Calculated properties

amorphous InGaZnO4, O atom (bonded to 2 Ga and 1 Zn; 2.19 Å from the defect) at interstitial H (charge -1; as a hydroxyl; nearest metals Ga at 2.4 Å, Ga at 2.5 Å, Zn at 2.8 Å, Ga at 2.9 Å and Ga at 3.1 Å); r²SCAN (remark: such values missed their lab check; a learned potential made the glass; metals trap two of the electrons, and in HSE06 such forms are almost never as stable as charge +1); ¹⁷O quadrupolar coupling constant C_Q 5.49 MHz; quadrupolar asymmetry parameter η_Q 0.43
Au2Be (I4/mmm); r²SCAN; a 2.8958 Å; lattice parameter c 10.2656 Å
wurtzite Al0.75Sc0.25N doped with 8.33% B on the cation sites, Al32Sc12B4N48 SQS (one configuration), (0001) film strained biaxially by -2%, homogeneous +P to -P or reverse switching through the layered hexagonal structure; r2SCAN+rVV10 (remark: this method missed its lab check; real films switch at far lower fields); E_c (intrinsic, max. path slope, forward) 28.9 MV/cm; intrinsic coercive field from max. dE/dP along the path, backward switching 26.2 MV/cm
P63mc phase of ZnO incorporating 1.2×10²¹ Hf atoms per cm³ in place of 2.78% of its Zn atoms, periodically doped with neutral impurities, r2SCAN cell parameters from before doping, excluding SOC; r²SCAN (remark: not checked against measurements); Fermi energy measured from the bottom of the conduction band 1.650 eV
ZrPdSb (Pnma), r2SCAN structure, axes b < a < c; HSE; ρ₀λ product along a (constant mean free path approximation) 21.7 ×10⁻¹⁶ Ω m²; resistivity–mean free path product for transport along b, constant-λ approximation 37.2 ×10⁻¹⁶ Ω m²; ρ₀λ product along c (constant mean free path approximation) 30.1 ×10⁻¹⁶ Ω m²; ρλ product (constant mean free path, from the direction-averaged conductivity) 28.3 ×10⁻¹⁶ Ω m²
GaN(10-10) passivated with a single OH on every outermost Ga and a single H on every outermost N, etch step *Ga + *OH + HF(g) + HF(g) → *Ga-F + HF(g) + H2O(g) (HF turning OH into H2O, with a second HF as the proton's relay), 0.99 nm² surface cell; r2SCAN+rVV10; highest occupied level of the slab relative to the vacuum level before reaction -6.52 eV; energy of the lowest unoccupied state of the initial slab, referenced to vacuum -3.64 eV; position of the slab's highest occupied electronic level after the step and loss of any gaseous product (vacuum level set to zero) -6.79 eV; vacuum-aligned lowest unoccupied level of the product slab, free of gaseous products -3.90 eV
single W adatom on one pseudomorphic layer of Pd grown on Mo(110); transition-state theory on RPBE with r2SCAN+rVV10's prefactor (remark: not checked against measurements; the adatom is metastable, as it's lower once it enters or rearranges the surface; the added element's arrangement is assumed); single-path hopping rate in the most favorable direction at 25 °C 0.022 s⁻¹; single-path hopping rate in the most favorable direction at 100 °C 17 s⁻¹; single-path hopping rate in the most favorable direction at 250 °C 36000 s⁻¹; single-path hopping rate in the most favorable direction at 400 °C 2.4e+06 s⁻¹
Bi2/H-Si(111), with one H on every top Si atom, unreacted adsorbed state; GGA-PBEsol (remark: the same calculation in r2SCAN+rVV10 missed its lab check); energy of the heaped or upright form less the flat-lying form 0.03 eV